Task: estimate the PBEsol+U+V result for α-MnSO4.
Answer: d-projected weight at the valence-band maximum (VBM) within PBEsol+U+V 17 %, average linear-response Hubbard U 6.93 eV and average metal–ligand intersite Hubbard V from linear response 1.10 eV

Q: What does PBEsol+U+V give for rhombohedral FeF3?
A: The d-projected weight at the valence-band maximum (VBM) within PBEsol+U+V is 15 %, the average linear-response Hubbard U is 5.93 eV and the average metal–ligand intersite Hubbard V from linear response is 1.35 eV.

Task: estimate the PBEsol+U+V result for Cs2NaFeF6 (space group Fm-3m).
Answer: d-projected weight at the valence-band maximum (VBM) within PBEsol+U+V 25 %, average linear-response Hubbard U 4.78 eV and average metal–ligand intersite Hubbard V from linear response 1.64 eV